[r2SCAN+rVV10] CsBF4 (space group No. 62), Ra substituting for Cs, 1 in every 4 substituted: substitution energy = 1.32 eV
[PET-OMat-S (machine-learned potential)] AgInSnTe4 (space group No. 82), Ga substituting for Sn, 1 in every 5 substituted: substitution energy = -0.13 eV
[SevenNet-0 (machine-learned potential)] Mg3Nb6O11 (space group P-3m1), As substituting for O (next to 1 Mg and 3 Nb), 1 in 22: substitution energy = 5.57 eV
[BLYP] ordered Sc0.75Ga0.25N (space group No. 12), Sn substituting for Ga, 1 in every 4 substituted (remark: doubtful: it includes the strain energy of another functional's geometry): substitution energy = 1.49 eV
[DFT (PBEsol)] ZnSnAsSb (space group Cc), Hg substituting for Zn, 1 in 8: substitution energy = 0.49 eV
[rev-vdW-DF2] HfRuCoAl (space group F-43m), Sn substituting for Al, 1 in 8 (remark: doubtful: it includes the strain energy of another functional's geometry): substitution energy = 1.54 eV
[DFT (r2SCAN)] Zr5AlSb3 (space group P63/mcm), Sn substituting for Al, 1 in 4: substitution energy = 0.28 eV
[DFT (PBEsol)] Hf5Si3 (space group No. 193), vanadium substituting for Si, 1 in every 12 substituted: substitution energy = 3.10 eV
[PET-OMat-S (machine-learned potential)] TiMoSSe3 (space group No. 187), Sb substituting for Ti, 1 in every 6 substituted (remark: doubtful: it includes the strain energy of another functional's geometry): substitution energy = 4.09 eV
[hybrid DFT (HSE06)] C54 TiSi2 (space group No. 70), In substituting for Ti, 1 in every 12 substituted: substitution energy = 4.72 eV
[r2SCAN+D3(BJ)] ordered KTe0.5Se1.5 (space group No. 14), As substituting for Se (site 3 of 3), 1 in every 12 substituted (remark: doubtful: it includes the strain energy of another functional's geometry): substitution energy = 0.83 eV
[hybrid DFT (HSE06)] La2IrPd (space group No. 225), Fe substituting for Ir, 1 in every 8 substituted (remark: doubtful: the run may have ended in a false, metastable or unconverged electronic or spin state): substitution energy = 2.54 eV
[PET-OMat-S (machine-learned potential)] Sr2Ca2SbBiO (space group No. 107), P substituting for Bi, 1 in every 5 substituted: substitution energy = -0.37 eV
[DFT (PBEsol)] ordered Cs0.5Rb0.5CdP (space group No. 164), Ge substituting for P, 1 in every 8 substituted: substitution energy = 1.28 eV
[hybrid DFT (HSE06)] HgTeSe2, As substituting for Se in a sheet, 1 in every 24 substituted: substitution energy = 0.93 eV
[DFT (r2SCAN)] TaB2 (space group No. 164), Y substituting for Ta, 1 in every 18 substituted: substitution energy = -0.21 eV
[DFT (r2SCAN)] PtPdNi3 (space group No. 12), Co substituting for Pd, 1 in every 6 substituted: substitution energy = 0.07 eV
[BEEF-vdW] Ru2PtGa3 (space group No. 123), Co substituting for Ru, 1 in every 8 substituted (remark: doubtful: it includes the strain energy of another functional's geometry): substitution energy = 0.27 eV
[DFT (PBEsol)] PbCdSn2Te4 (space group No. 10), Sb substituting for Pb, 1 in every 4 substituted: substitution energy = 0.74 eV
[SevenNet-l3i5 (machine-learned potential)] Sc3ZrCo8 (space group No. 160), Hf substituting for Sc (next to 12 Co, 1 Sc and 3 Zr), 1 in every 9 substituted: substitution energy = -0.03 eV
[DFT (PBEsol)] In2Ga4Te3S3, I substituting for Te (next to 3 Ga) in a sheet, 1 in 9 (remark: doubtful): substitution energy = 0.63 eV
[DFT (PBEsol)] Sc3PdNi2 (space group No. 123), Fe substituting for Ni, 1 in every 8 substituted: substitution energy = 0.70 eV
[PET-OMAD-S (machine-learned potential)] LaIrSn (space group No. 157), In substituting for Sn, 1 in every 9 substituted: substitution energy = 0.45 eV
[MS0] Hf4Pt3Au (space group Pm), Hg substituting for Au, 1 in 4 (remark: doubtful: it includes the strain energy of another functional's geometry): substitution energy = 1.11 eV
[DFT (r2SCAN)] Pd2Cu3Ga8 (space group Cmmm), Si substituting for Ga (next to 4 Cu, 4 Ga and 2 Pd), 1 in 16: substitution energy = 0.39 eV
[BEEF-vdW] ordered SnSi2.5Ge0.5C3 (space group No. 160), N substituting for C (site 4 of 6), 1 in every 18 substituted (remark: doubtful: it includes the strain energy of another functional's geometry): substitution energy = 0.50 eV
[r2SCAN+rVV10] IrPt3 (space group No. 221), Ni substituting for Ir, 1 in every 8 substituted: substitution energy = -0.42 eV
[MACE-MPA-0 (machine-learned potential)] CdZn5S5Se (space group No. 8), Cl substituting for S (site 1 of 5), 1 in every 15 substituted: substitution energy = -0.10 eV
[rVV10] Ta3RuSe8 (space group No. 8), Bi substituting for Se (site 3 of 4), 1 in every 16 substituted (remark: doubtful: it relaxed to a cell whose proportions differ from the given one's by over 8%): substitution energy = 2.16 eV
[MACE-MPA-0 (machine-learned potential)] ScMn3Ni8 (space group No. 156), Cu substituting for Mn (next to 3 Mn, 12 Ni and 1 Sc), 1 in every 9 substituted: substitution energy = 0.19 eV
[hybrid DFT (HSE06)] Rh2PdSb (space group I4/mmm), Ni substituting for Rh, 1 in 16: substitution energy = 0.26 eV
[DFT (PBEsol)] ordered Ga0.25Al0.75P0.5Sb0.5 (space group No. 8), Si substituting for P (next to 2 Al and 2 Ga), 1 in every 12 substituted (remark: doubtful): substitution energy = 1.42 eV